DFT results

With HSEsol, we obtain for TaFe2Rh (space group I4/mmm) (remark: doubtful: it relaxed to a cell whose proportions differ from the given one's by over 8%; without LO-TO splitting) a top zone-centre optical mode of 280 1/cm.
Calculations on Al6P5As (space group P3m1) (under an applied pressure of 1 GPa) with DFT (r2SCAN) (remark: without LO-TO splitting) yield a top zone-centre optical mode of 490 1/cm.